crystal & space group & functional & result \\
\hline
CsRb$_{3}$Gd$_{4}$Se$_{8}$ (cesium rubidium gadolinium selenide) & R$\bar{3}$m & PBEsol & longitudinal speed of sound in a polycrystal 3.474 km/s; transverse speed of sound in a polycrystal 2.000 km/s; elastic Debye temperature 211.2 K \\
NiAu2In & I4/mmm & BEEF-vdW & density of states within about 0.2 eV of the Fermi level 0.475 states/eV per atom; mean Fermi velocity 8.070 10⁵ m/s \\